crystal; symmetry; case; method; electron affinity [eV]; lab value
BiSbSe2Te; -; sheet; SCAN; 4.92; -
rhombohedral diindium trioxide; -; (0001) face, slab thickness = 9.7 Å; revPBE; 4.81; In2O3 (Ia-3): electron affinity 4.5 eV
β-TaNO; P21/c; (001) surface, 10.3 Å film; PBE; 5.06; -
trigonal GaAlP2; P3m1, No. 156; (11-20) face, slab thickness = 3.8 Å; r²SCAN; 3.72; -